Calculated properties

## AcInO₃ in No. 74
DFT (r2SCAN) results
ΔHf: -2.8 eV/atom

## Li₂VF₆ in No. 10
r2SCAN+rVV10 results
ρ_calc: 3.12 g/cm^3
cohesive energy of the solid: 4.69 eV/atom

## Cd₃Te₂S in No. 156
DFT (r2SCAN) results
ΔHf: -0.6 eV/atom

## purple plague (AuAl₂) in No. 225
DFT (PBEsol) results
modulus of elasticity in shear: 39 GPa
Young's modulus (Y): 105 GPa